Calculated properties

Crystal  Space group  Case  Functional  Remark  Total magnetic moment per atom [μB per atom]
VSnAs2Cl2  P2/m  at 0.5 GPa  PBEsol  -  0.1
Ru5Rh3  Im-3m  -  PBEsol  -  0.3
CaMnTe2  C2/m  -0.75% uniaxial strain along [010]  PBE  -  0.0
FeTe  -  sheet  WC  -  1.0
BaFe2ZrO6  P4/mmm  -  PBE  doubtful  0.4
WTiS2Te2  P-6m2  at 6 GPa  PBE  -  0.1
Mn (manganese)  Im-3m  -  PBEsol  not the ground state  0.8
Li2Cr3NbO8  R-3m  -  revPBE  not the ground state  0.6